Calculated properties

Calculations on trigonal HgSiAsH (space group #156) with r2SCAN+rVV10 shifted to the HSE06 gap yield a n∞ of 2.80, a high-frequency relative permittivity of 7.82, a refractive index at 589 nm of 3.26, an optical birefringence (λ → ∞) of 0.414, a birefringence value (Δn) at λ = 589 nm of 0.676 and a direct optical absorption onset E_onset at 1 μm⁻¹ of 2.40 eV.
With r2SCAN+rVV10 shifted to the HSE06 gap, we obtain for BaAl2Se2S2 (space group Cccm) a n∞ of 2.13, a high-frequency relative permittivity of 4.53, a refractive index at 589 nm of 2.20, an optical birefringence (λ → ∞) of 0.079, a birefringence value (Δn) at λ = 589 nm of 0.090 and a Vd of 23.
With r2SCAN+rVV10 shifted to the HSE06 gap, we obtain for triclinic AlInSe2 (space group #2) a n∞ of 2.91, a high-frequency relative permittivity of 8.46, a refractive index at 589 nm of 3.24, an optical birefringence (λ → ∞) of 0.293, a birefringence value (Δn) at λ = 589 nm of 0.191 and a direct optical absorption onset E_onset at 1 μm⁻¹ of 1.58 eV.
With r2SCAN+rVV10 shifted to the HSE06 gap, we obtain for triclinic C8H24AsInSi2 (space group #2) a n∞ of 1.75, a high-frequency relative permittivity of 3.05, a refractive index at 589 nm of 1.79, an optical birefringence (λ → ∞) of 0.019, a birefringence value (Δn) at λ = 589 nm of 0.021 and a Vd of 27.
With r2SCAN+rVV10 shifted to the HSE06 gap, we obtain for tetragonal Pb2Cs3I2Cl5 (space group #139) a n∞ of 1.93, a high-frequency relative permittivity of 3.74, a refractive index at 589 nm of 2.03, an optical birefringence (λ → ∞) of 0.083, a birefringence value (Δn) at λ = 589 nm of 0.099 and a Vd of 12.
Calculations on tetragonal PtAc2BaO5 (space group #127) with r2SCAN shifted to the HSE06 gap + spin-orbit coupling yield a n∞ of 2.18, a high-frequency relative permittivity of 4.75, a refractive index at 589 nm of 2.25, an optical birefringence (λ → ∞) of 0.014, a birefringence value (Δn) at λ = 589 nm of 0.012 and a Vd of 24.
Calculations on orthorhombic PbClF (lead fluorochloride) (space group #62) with r2SCAN shifted to the HSE06 gap + spin-orbit coupling yield a n∞ of 2.08, a high-frequency relative permittivity of 4.34, a refractive index at 589 nm of 2.15, an optical birefringence (λ → ∞) of 0.032, a birefringence value (Δn) at λ = 589 nm of 0.033 and a Vd of 21. Experiment gives PbClF (P4/nmm) a refractive index of 2.15 (single crystal, at 420 nm).
Calculations on orthorhombic HfCaCsF7 (space group #63) with r2SCAN shifted to the HSE06 gap yield a n∞ of 1.48, a high-frequency relative permittivity of 2.20, a refractive index at 589 nm of 1.49, an optical birefringence (λ → ∞) of 0.008, a birefringence value (Δn) at λ = 589 nm of 0.008 and a Vd of 93.
Calculations on orthorhombic BiCu2O6As (space group #62) with r2SCAN shifted to the HSE06 gap yield a n∞ of 2.08, a high-frequency relative permittivity of 4.31, a refractive index at 589 nm of 2.14, an optical birefringence (λ → ∞) of 0.109, a birefringence value (Δn) at λ = 589 nm of 0.137 and a Vd of 21.
With r2SCAN shifted to the HSE06 gap, we obtain for KTaF6 (space group Fm-3m) a n∞ of 1.33, a high-frequency relative permittivity of 1.78, a refractive index at 589 nm of 1.34, a Vd of 70, a direct optical absorption onset E_onset at 1 μm⁻¹ of 9.24 eV and a theoretical absorption edge offset above Eg of 0.46 eV.
Calculations on C15H12N2O (space group P-1) with r2SCAN+rVV10 shifted to the HSE06 gap yield a n∞ of 1.84, a high-frequency relative permittivity of 3.38, a refractive index at 589 nm of 1.91, an optical birefringence (λ → ∞) of 0.335, a birefringence value (Δn) at λ = 589 nm of 0.407 and a Vd of 15.
Calculations on rhombohedral CdMg2IO6 (space group #146) with r2SCAN shifted to the HSE06 gap yield a n∞ of 2.16, a high-frequency relative permittivity of 4.68, a refractive index at 589 nm of 2.03, an optical birefringence (λ → ∞) of 0.030, a birefringence value (Δn) at λ = 589 nm of 0.350 and a direct optical absorption onset E_onset at 1 μm⁻¹ of 1.50 eV.
Calculations on monoclinic NpScK2Te4 (space group #10) with r2SCAN+rVV10 shifted to the HSE06 gap yield a n∞ of 2.59, a high-frequency relative permittivity of 6.71, a refractive index at 589 nm of 3.28, an optical birefringence (λ → ∞) of 0.362, a birefringence value (Δn) at λ = 589 nm of 1.100 and a direct optical absorption onset E_onset at 1 μm⁻¹ of 1.46 eV.
With r2SCAN+U shifted to the HSE06 gap, we obtain for ZnVO(PO4) (space group C2/c) a n∞ of 1.82, a high-frequency relative permittivity of 3.32, a refractive index at 589 nm of 1.86, an optical birefringence (λ → ∞) of 0.173, a birefringence value (Δn) at λ = 589 nm of 0.198 and a Vd of 33.
With r2SCAN shifted to the HSE06 gap, we obtain for rhombohedral CsPbH3F6 (space group #148) a n∞ of 1.51, a high-frequency relative permittivity of 2.29, a refractive index at 589 nm of 1.53, an optical birefringence (λ → ∞) of 0.011, a birefringence value (Δn) at λ = 589 nm of 0.012 and a Vd of 51.
Calculations on triclinic V4O5F7 (space group #1) with r2SCAN+U shifted to the HSE06 gap yield a n∞ of 1.97, a high-frequency relative permittivity of 3.86, a refractive index at 589 nm of 2.06, an optical birefringence (λ → ∞) of 0.234, a birefringence value (Δn) at λ = 589 nm of 0.256 and a Vd of 12.
Calculations on C14H13N3O2 (space group P-1) with r2SCAN+rVV10 shifted to the HSE06 gap yield a n∞ of 1.74, a high-frequency relative permittivity of 3.01, a refractive index at 589 nm of 1.78, an optical birefringence (λ → ∞) of 0.217, a birefringence value (Δn) at λ = 589 nm of 0.231 and a Vd of 26.
Calculations on orthorhombic CdBaRb2Sb2 (space group #26) with r2SCAN+rVV10 shifted to the HSE06 gap yield a n∞ of 3.08, a high-frequency relative permittivity of 9.50, a refractive index at 589 nm of 3.85, an optical birefringence (λ → ∞) of 0.186, a birefringence value (Δn) at λ = 589 nm of 0.700 and a direct optical absorption onset E_onset at 1 μm⁻¹ of 0.83 eV.
With r2SCAN shifted to the HSE06 gap, we obtain for monoclinic NbLiK2O4 (space group #12) a n∞ of 1.70, a high-frequency relative permittivity of 2.90, a refractive index at 589 nm of 1.73, an optical birefringence (λ → ∞) of 0.024, a birefringence value (Δn) at λ = 589 nm of 0.025 and a Vd of 41.
Calculations on monoclinic MgSb2Se4 (space group #12) with r2SCAN+rVV10 shifted to the HSE06 gap yield a n∞ of 3.08, a high-frequency relative permittivity of 9.46, a refractive index at 589 nm of 3.68, an optical birefringence (λ → ∞) of 0.381, a birefringence value (Δn) at λ = 589 nm of 0.742 and a direct optical absorption onset E_onset at 1 μm⁻¹ of 1.70 eV.
Calculations on cubic ZrHfBa2Se6 (space group #225) with r2SCAN+rVV10 shifted to the HSE06 gap yield a n∞ of 3.13, a high-frequency relative permittivity of 9.77, a refractive index at 589 nm of 3.41, a direct optical absorption onset E_onset at 1 μm⁻¹ of 1.26 eV, a theoretical absorption edge offset above Eg of 0.48 eV and a direct optical absorption onset E_onset at 10 μm⁻¹ of 1.71 eV.
Calculations on K3Ta3Si2O13 (space group P-62m) with r2SCAN shifted to the HSE06 gap yield a n∞ of 1.88, a high-frequency relative permittivity of 3.55, a refractive index at 589 nm of 1.92, an optical birefringence (λ → ∞) of 0.078, a birefringence value (Δn) at λ = 589 nm of 0.091 and a Vd of 31.
Calculations on rhombohedral Bi2Au3K3 (space group #166) with r2SCAN shifted to the HSE06 gap + spin-orbit coupling yield a n∞ of 3.61, a high-frequency relative permittivity of 13.0, a refractive index at 589 nm of 4.51, an optical birefringence (λ → ∞) of 0.061, a birefringence value (Δn) at λ = 589 nm of 0.037 and a direct optical absorption onset E_onset at 1 μm⁻¹ of 0.84 eV.
Calculations on trigonal RhCoKF6 (space group #149) with r2SCAN+U shifted to the HSE06 gap yield a n∞ of 1.52, a high-frequency relative permittivity of 2.31, a refractive index at 589 nm of 1.54, an optical birefringence (λ → ∞) of 0.047, a birefringence value (Δn) at λ = 589 nm of 0.052 and a Vd of 48.